Computed values

r²SCAN+rVV10 gives the band of the bend of SiH bonded to two Cl and O (mixed with the skeletal bend at SiH bonded to two Cl and O; the higher in wavenumber of 2 such; one mode per cell) at the reacting site before the step O-SiHCl2* + H2O → O-SiHCl(OH)* + HCl (earlier: SiHCl3 binds at O-H and loses Cl as HCl) on amorphous SiO2 surface with 4.1 OH groups per nm² (1.5 nm² cell) (remark: such values missed their lab check in r2SCAN+rVV10; one small patch, and a learned potential made the glass) a band position (harmonic approximation) of 850 cm^-1. r²SCAN+rVV10 predicts that the band of the antisymmetric deformation of SiH3 bonded to Ge (2 modes per cell) at the reacting site after the step SiH4(g) → SiH3* + H* (at the two atoms of one dimer (bare Si and bare Ge)) on Si(001)-(2×1) slab with the remaining surface sites passivated by hydrogen (2.4 nm² cell) (remark: the product may have lower forms) has a harmonic band position averaged over modes with intensities as weights of 939 cm^-1 and a harmonic wavenumber after deuteration (H → D) of 673 cm^-1.